DFT results

* SiH2N(C(CH3)(NCH3))(CH3) adsorbed on Ni-terminated δ-Ni2Si(100) (axes b < a < c): rev-vdW-DF2 r(N–Si) within the adsorbate 1.81 Å, r(Si–H) within the adsorbate 1.65 Å